Sn$_2$Cu$_4$S$_2$Te$_3$Se (P1) was studied in DFT-HSE06, where its energy of mixing ΔE$_{mix}$ (reference states: Cu$_2$SnSSe$_2$ and Cu$_2$SnSTe$_2$, both in space group Cmc21) equals 5.197 meV per atom.